Calculated properties

Compound; Symmetry; System; Theory; Remark; Result
Mg4NiCu3; P4/mmm; -; DFT (r2SCAN); -; "mean Bader basin volume (Mg) 5.7 Å³; mean Bader basin volume (Ni) 24.3 Å³; mean Bader basin volume (Cu) 23.7 Å³"
Ca₂PtPuO₆; C2/m, no. 12; -; r²SCAN+U; -; "field gradient Vzz (Ca) -4.30 ×10²¹ V/m²; field gradient's asymmetry (Ca) 0.48; quadrupole coupling size (Ca) 4.24 MHz; highest NQR line (Ca) 0.887 MHz"
TaW₆Mo₅; Immm, no. 71; -; DFT (r2SCAN); -; bulk modulus 291 GPa
Cu₂Ag₃In₄; C2/m, no. 12; -; DFT (r2SCAN); -; "mean Bader charge (Cu) -0.23 e; mean Bader charge (Ag) -0.23 e; mean Bader charge (In) 0.29 e"
KNdW2O8; C2/m; -; hybrid DFT (HSE06); 4f levels left out; "calculated least direct gap 5.19 eV; calculated band gap with spin-orbit coupling 5.11 eV; calculated least direct gap with spin-orbit coupling 5.12 eV"
Nb2Mn3Co; P63/mmc; -; DFT (r2SCAN); -; volume 14.0 Å³ per atom
IrPtGa₄; I4₁/amd, no. 141; -; DFT (r2SCAN); -; "mean Bader charge (Ir) -1.42 e; mean Bader charge (Pt) -1.35 e; mean Bader charge (Ga) 0.69 e"
Y₅Bi₃; P6₃/mcm, no. 193; -; r²SCAN+rVV10; -; formation energy -0.89 eV per atom
SrNi2Cu3; P6/mmm; -; DFT (r2SCAN); -; "interband ε2 (3 eV) 12; interband ε2 (5 eV) 4.2"
Ca₆HfS₈; Fm-3m, no. 225; -; DFT (r2SCAN); -; volume 24.1 Å³ per atom
CrNiRuAl; F-43m, no. 216; -; DFT (r2SCAN); -; "wavelength (dip in reflectance) 420 nm; reflectance (dip in reflectance) 48 %"
La2CoIr3Si4; P-4m2; 193Ir Mössbauer spectrum; DFT (r2SCAN); -; mean isomer shift against Ir metal 0.15 mm/s
KNiPuBr₆; P-31c, no. 163; -; r²SCAN+U; -; calculated band gap 1.91 eV
Lu₂FeS₄; Fd-3m, no. 227; -; DFT (r2SCAN); -; "bulk over shear modulus 2.37; longitudinal sound speed 4.52 km/s; transverse sound speed 2.35 km/s; mean sound speed 2.63 km/s; Debye temperature 277 K; minimum lattice thermal conductivity 0.64 W/(m K)"
CsAuPSeS₂; C2/m, no. 12; -; r²SCAN+rVV10; -; distance to the next valence band 0.09 eV
RhPd2PtSn2; Pmc21; -; DFT (r2SCAN); -; "mean Bader charge (Rh) -0.35 e; mean Bader charge (Pd) -0.33 e; mean Bader charge (Pt) -0.77 e; mean Bader charge (Sn) 0.89 e"